DFT results

Q: What does PBEsol give for the band of the C-H stretch of CH2 bonded to C and N (the higher in wavenumber of 2 such; 7 modes per cell) at the reacting site after the step O-H* + Hf(NEt2)4 → O-Hf(NEt2)3* + HNEt2 on α-cristobalite SiO₂(101) surface with 4.9 single silanol groups per nm² (computational cell 1.6 nm² in area) (remark: such values missed their lab check in r2SCAN+rVV10; the product may have lower forms)?
A: The harmonic vibrational frequency (intensity-weighted average) is 2900 cm^-1.